First-principles data

Q: What does r²SCAN give for La2Fe5Si4 [Fmmm]?
A: The heat of formation is -0.35 eV atom⁻¹.

Q: What does r2SCAN+rVV10 give for VP5O15 [P21/m]?
A: The heat of formation is -2.16 eV atom⁻¹.

Task: estimate the r²SCAN result for TaRhPt3 [C2/c].
Answer: heat of formation -0.58 eV atom⁻¹

Task: estimate the r2SCAN+U+rVV10 result for LiFe3Cl9 [Cc].
Answer: heat of formation -1.14 eV atom⁻¹

Q: What does r2SCAN+rVV10 give for LiGa(BO3)(OH)·H2O [Cc]?
A: The heat of formation is -1.86 eV atom⁻¹.

Task: estimate the r²SCAN result for Sc13Ga2 [P-1].
Answer: heat of formation -0.11 eV atom⁻¹

Q: What does r²SCAN give for SrReON2 [P1]?
A: The heat of formation is -1.33 eV atom⁻¹.

Task: estimate the r2SCAN+rVV10 result for In3Ga2Bi4 [C2/m].
Answer: heat of formation 0.07 eV atom⁻¹